melt-quenched amorphous InGaZnO4 (quench rate 270 K/ps), In atom (with a share of the trapped electrons; neighbours O at 2.17, 2.24, 2.26, 2.26 and 2.49 Å; nearest metal In at 2.95 Å; 4.81 Å from the defect) at an O vacancy holding one H (charge -1; as H on metal; the missing O was bonded to 2 In and 1 Ga; nearest metals Ga at 1.6 Å, In at 2.1 Å, In at 2.7 Å, Ga at 3.5 Å and Ga at 3.6 Å) by HSE06 ΔSCF on r2SCAN geometries (remark: not checked against measurements; a learned potential made the glass; it may ionize in a larger cell; metals trap two of the electrons, and in HSE06 such forms are almost never as stable as charge +1; without the cell's charged background, about 0.2 eV higher per unit of positive charge) -> core-level In 3d binding-energy shift (relative to its element's mean in the defect-free film) -0.24 eV